Simulation summary

At the SevenNet-0 (machine-learned potential) level, Nb substituting for Hf (6-fold site) in Ca4Hf4O11 (Pm) (1 in 8) shows a substitutional energy of 3.34 eV.
At the HSE06 level, an As-for-Sn substitution (As_{Sn}) in Pd6Sn2P (P31m, #157) (1/12 substitution) shows a substitutional energy of 0.91 eV.
According to r2SCAN, an As-for-Te substitution (As_{Te}) (site 3 of 7) in Cd3Zn4Te7 (P1, #1) (1/14 substitution) has a substitutional energy of 1.42 eV.
According to r2SCAN, Nb substituting for Ti in Zr3Ti2Sb3 (P63/mcm) (1 in 8) has a substitutional energy of 0.49 eV.
According to PBEsol, a Hf-for-Ti substitution (Hf_{Ti}) in Ti2PtCuAl2 (P-6m2, #187) (1/16 substitution) (remark: doubtful) has a substitutional energy of 0.01 eV.
At the r2SCAN level, an O-for-N substitution (O_{N}) (site 2 of 6) in In2AlN3 (P3m1, #156) (1/18 substitution) shows a substitutional energy of -2.13 eV.
According to PBEsol, a Pd-for-Pt substitution (Pd_{Pt}) in LiBa2PtO6 (Fm-3m, #225) (1/4 substitution) (remark: doubtful: two programs disagree under PBEsol) has a substitutional energy of 1.92 eV.
According to PBEsol, a Sn-for-P substitution (Sn_{P}) (site 2 of 2) in In5P3As2 (C2/m, #12) (1/9 substitution) has a substitutional energy of 0.43 eV.
According to HSE06, a Ti-for-vanadium substitution (Ti_{V}) in a sheet of V2CdBr6 (1/10 substitution) has a substitutional energy of 0.20 eV.
At the PBEsol level, a Sn-for-In substitution (Sn_{In}) in Mg3HfIn4 (C2/m, #12) (1/16 substitution) shows a substitutional energy of -0.07 eV.
According to r2SCAN, F substituting for O (next to 1 P) in Y2VPO8 (I-4m2) (1 in 24) has a substitutional energy of 1.07 eV.
According to HSE06, Fe substituting for Co in Ti2MnRh2CoAl2 (P-4m2) (1 in 4) has a substitutional energy of 1.03 eV.
At the MACE-MPA-0 (machine-learned potential) level, a vanadium-for-Nb substitution in 2H-niobium disulfide (1/8 substitution) (remark: doubtful: it includes the strain energy of another functional's geometry) shows a substitutional energy of 0.82 eV.
According to OFR2, P substituting for Ge in CaMgGe (Pnma) (1 in 8) (remark: doubtful: it includes the strain energy of another functional's geometry) has a substitutional energy of -0.53 eV.
At the OFR2 level, an Ag-for-Cu substitution (Ag_{Cu}) (next to 4 Al, 4 Cu and 3 Ir) in Ir3Cu4Al3 (P-1, #2) (1/12 substitution) shows a substitutional energy of 0.46 eV.
According to HSE06, a Se-for-P substitution (Se_{P}) (site 1 of 2) in SrP (P-62m, #189) (1/18 substitution) has a substitutional energy of -0.24 eV.
According to PBEsol, a Hg-for-In substitution (Hg_{In}) in AuIn (P6_3/mmc, #194) (1/16 substitution) has a substitutional energy of 0.53 eV.
According to HSE06, a Hg-for-Ga substitution (Hg_{Ga}) in BaRh2GaAs (I4mm, #107) (1/5 substitution) has a substitutional energy of 1.30 eV.
At the PBEsol level, C substituting for S in Y6CuSe3S2 (C2/m) (1 in 8) shows a substitutional energy of 3.35 eV.
At the mBEEF level, a Cl-for-S substitution (Cl_{S}) (site 3 of 4) in Pt4S4Se3Te (Pm, #6) (1/8 substitution) (remark: doubtful: it includes the strain energy of another functional's geometry) shows a substitutional energy of 0.40 eV.
At the r2SCAN level, a P-for-N substitution (P_{N}) in Ga7N3As4 (R3, #146) (1/6 substitution) shows a substitutional energy of -0.40 eV.
At the PET-OMat-S (machine-learned potential) level, an As-for-Ta substitution (As_{Ta}) in tantalum tetratelluride (TaTe4) (C2/c, #15) (1/6 substitution) shows a substitutional energy of 2.36 eV.
According to rev-vdW-DF2, Li substituting for Ag in Ca4MgAg (P4/mmm) (1 in 4) (remark: doubtful: it includes the strain energy of another functional's geometry) has a substitutional energy of 0.70 eV.
At the rVV10 level, an I-for-S substitution (I_{S}) (next to 1 Hf and 2 Sn) in HfSn3S2Se6 (Pm, #6) (1/4 substitution) shows a substitutional energy of -0.32 eV.